compound  symmetry  theory  remark  result
Mg4ZnS3Se2  Cm  BLYP  doubtful  orientationally averaged effective hole mass (harmonic average) 0.629 m_0
Al3BN2P2  P-4m2  HISS  doubtful  orientationally averaged effective hole mass (harmonic average) 0.426 m_0
SnMg<sub>3</sub>SeTe<sub>3</sub>  Pmm2  DFT (PBEsol)  -  orientationally averaged effective hole mass (harmonic average) 0.692 m_0
MgHg<sub>2</sub>Zn<sub>2</sub>S<sub>5</sub>  Imm2  r2SCAN meta-GGA  -  orientationally averaged effective hole mass (harmonic average) 0.439 m_0
Rb<sub>2</sub>ZrCl<sub>2</sub>I<sub>4</sub>  C2/m  rMS-RPBEl  -  orientationally averaged effective hole mass (harmonic average) 1.463 m_0
P<sub>2</sub>S  P2<sub>1</sub>/m  rev-vdW-DF2  -  orientationally averaged effective hole mass (harmonic average) 0.242 m_0; G<sub>Hill</sub> 27.26 GPa; VRH Young's modulus 63.62 GPa; isotropic Poisson ratio (VRH) 0.167
Ga2Al2BN5  Imm2  DFT (PBEsol)  -  orientationally averaged effective hole mass (harmonic average) 0.637 m_0; G<sub>Hill</sub> 123.4 GPa; VRH Young's modulus 311.4 GPa; isotropic Poisson ratio (VRH) 0.262; Vickers hardness predicted by an empirical model 18.63 GPa
Ba2PdSe  R-3m  mTASK  doubtful  orientationally averaged effective hole mass (harmonic average) 0.588 m_0
NaLi<sub>2</sub>BiBr<sub>6</sub>  R3  AM05  -  orientationally averaged effective hole mass (harmonic average) 1.772 m_0
Fr<sub>2</sub>KLuI<sub>6</sub>  Fm-3m  r2SCAN meta-GGA  doubtful  orientationally averaged effective hole mass (harmonic average) 1.288 m_0
SrCa<sub>2</sub>Zr<sub>3</sub>N<sub>6</sub>  C2/m  r2SCAN meta-GGA  -  orientationally averaged effective hole mass (harmonic average) 0.423 m_0; highest zone-center phonon frequency of the computed cell 612.6 cm⁻¹; CaZrN<sub>2</sub>–SrZrN<sub>2</sub> mixing energy (R-3m endmembers as reference) 14.58 meV atom⁻¹
Hf<sub>3</sub>Zr<sub>2</sub>S<sub>6</sub>Se<sub>4</sub>  P3m1  r²SCAN+D3(BJ)  -  orientationally averaged effective hole mass (harmonic average) 0.284 m_0